Relaxed structures from a DFT study of cleavage through a sheet of In on Si sites in the (111) plane of CoSi2 (Fm-3m); fluorite-type structure, 2.05 In per nm² or 1 per 4 primitive cells of the plane, neutral cell, cut between atomic planes 1.53 Å apart, with Si outermost on both sides

They can include metastable forms, forms that only their symmetry keeps from distorting, and reference structures, such as a clean host or a free molecule. Many lattices were held, and may come from another functional. Learned potentials proposed many of the starting structures, and made any amorphous part.

A slab (16 Co, 1 In and 31 Si atoms), relaxed in r2SCAN with the first 16 atoms held:
48
Lattice="7.5133 0 0 3.7567 6.5068 0 0 0 23.2" pbc="T T F"
Co 3.757 2.168 10.084
Co 7.514 2.168 10.084
Co 5.635 5.421 10.084
Co 9.392 5.421 10.084
Si 1.879 3.252 10.851
Si 5.635 3.252 10.851
Si 3.757 6.506 10.851
Si 7.514 6.506 10.851
Si 3.757 2.168 12.385
Si 7.514 2.168 12.385
Si 5.635 5.421 12.385
Si 9.392 5.421 12.385
Co 1.879 3.252 13.151
Co 5.635 3.252 13.151
Co 3.757 6.506 13.151
Co 7.514 6.506 13.151
Si 3.757 0.001 6.391
Si 1.88 3.252 6.391
Si 5.634 3.252 6.391
Si 3.757 6.506 6.394
Co 1.879 1.084 7.037
Co 5.635 1.084 7.037
Co 3.757 4.337 7.037
Co 7.514 4.337 7.03
Si 3.757 2.168 7.783
Si 7.514 2.167 7.786
Si 5.635 5.422 7.786
Si 9.393 5.422 7.786
Si 1.88 1.084 9.33
Si 5.634 1.084 9.33
Si 3.757 4.336 9.33
Si 7.514 4.337 9.324
Si 1.882 1.085 13.926
Si 5.632 1.085 13.926
Si 3.757 4.333 13.926
Si 7.514 4.337 13.919
Si 5.65 3.261 15.441
Si 9.377 3.261 15.441
Si 7.514 6.489 15.441
Si 3.757 6.506 15.49
Co 1.877 1.082 16.225
Co 5.637 1.082 16.225
Co 3.757 4.339 16.225
Co 7.514 4.337 16.187
Si 7.514 2.197 16.855
Si 5.661 5.407 16.855
Si 9.367 5.407 16.855
In 3.757 2.168 17.67

A periodic cell of the crystal with a sheet of the guest (Co16InSi31), relaxed in r2SCAN with its height free:
{"group": "R3m", "cell": {"a": 7.513, "c": 37.185}, "sites": [["Co", "3a", 0, 0, 0.0411], ["Co", "3a", 0, 0, 0.2876], ["Co", "3a", 0, 0, 0.5418], ["Co", "3a", 0, 0, 0.7933], ["Co", "9b", 0.0002, 0.5001, 0.7921], ["Co", "9b", 0.0004, 0.5002, 0.5413], ["Co", "9b", 0.1674, 0.3348, 0.6244], ["Co", "9b", 0.1759, 0.3518, 0.3765], ["In", "3a", 0, 0, 0.3535], ["Si", "3a", 0, 0, 0.1042], ["Si", "3a", 0, 0, 0.2275], ["Si", "3a", 0, 0, 0.4796], ["Si", "3a", 0, 0, 0.6036], ["Si", "3a", 0, 0, 0.7324], ["Si", "3a", 0, 0, 0.8547], ["Si", "3a", 0, 0, 0.979], ["Si", "9b", 0.0015, 0.5008, 0.6033], ["Si", "9b", 0.0074, 0.5037, 0.7305], ["Si", "9b", 0.1668, 0.3337, 0.8129], ["Si", "9b", 0.1669, 0.3339, 0.5622], ["Si", "9b", 0.167, 0.334, 0.4383], ["Si", "9b", 0.167, 0.334, 0.1875], ["Si", "9b", 0.1677, 0.3354, 0.6868], ["Si", "9b", 0.1705, 0.3411, 0.3113]]}
